DFT results

zinc metagermanate [C2/c], +3.6% uniaxial strain parallel to [001] by PET-OMat-S (machine-learned potential) -> atomic volume 14.0 Å3/atom
MnCo [Pm-3m] by MEAM (force field) -> Hill shear modulus 32.47 GPa, polycrystalline Young's modulus (Hill) 91.78 GPa, single-crystal elastic constant C11 181.3 GPa, single-crystal elastic constant C12 174.6 GPa, single-crystal elastic constant C44 92.63 GPa, Poisson's ratio (Voigt–Reuss–Hill average) 0.413
ordered Hf0.5Zr0.5SiO4 [I-4m2], -2.4% uniaxial strain parallel to [100] by HSE06@PBE -> calculated min. direct gap 7.528 eV
HfCrN [Cmmm], applied [100]–[001] shear of +1.12% by PBE -> magnetization M 0.24 μB/atom
Mo3Pd [Pm-3m] by MACE-MPA-0 (machine-learned potential) -> aggregate compressional wave velocity VP 5.451 km s⁻¹, transverse wave speed cT in a polycrystalline solid 2.308 km s⁻¹, θD^el 310.8 K
C15 yttrium dialuminide, biaxially strained by -1% in the (001) plane by PW91 -> density of states N(E) averaged over approximately EF ± 0.2 eV 0.588 states/eV per atom, ΔE vs. the undeformed cell 2.542 meV per atom, average in-plane stress (σxx + σyy)/2 (tensile > 0) -1.998 GPa
AgAuSn6Bi2 [P2] by PET-OMat-S (machine-learned potential) (remark: without LO-TO splitting) -> top zone-centre optical mode 138 1/cm
Y2GaIn2As [Amm2] by LDA -> atomic volume 21.7 Å3/atom
Pd2NiB3 [Cmcm] by PBEsol -> distance from boron to the furthest atom in its first coordination sphere 1.819 Å
Ge2ZnH6 [I4/mmm] by PET-MAD-S 1.6 (machine-learned potential) -> atomic volume 9.4 Å3/atom
hexagonal diamond Si [P63/mmc] by PBE -> Hill shear modulus 61.83 GPa, polycrystalline Young's modulus (Hill) 150.6 GPa, energy relative to the diamond cubic phase 11.01 meV per atom, Poisson's ratio (Voigt–Reuss–Hill average) 0.218, hardness (Vickers, empirical estimate) 9.336 GPa; vs experiment: Si (Fd-3m): Young's modulus = 169 GPa (single crystal, bulk crystal), Poisson's ratio = 0.28 (298 K); Si (cubic, Fd-3m): Knoop hardness = 1150 kgf/mm² (298 K); Si (phase not stated): shear modulus = 66.5 GPa (isotropic average)
InGaSb2 [P3m1] by LDA -> atomic volume 31.1 Å3/atom
PdO8ICl [R3] by r²SCAN+rVV10 -> atomic volume 14.2 Å3/atom
ScVTe4 [P-6m2] by LDA -> density of states N(E) averaged over approximately EF ± 0.2 eV 0.691 states/eV per atom, spin polarisation of the electronic states near the Fermi level -4.49 %, maximum local spin moment 0.794 μB
ordered Sn0.5Ge0.5 [P63mc] by GFN1-xTB (tight binding) (remark: without LO-TO splitting) -> top zone-centre optical mode 235 1/cm
Mo3Ni [Pm-3m] by PET-OMat-S (machine-learned potential) -> atomic volume 14.5 Å3/atom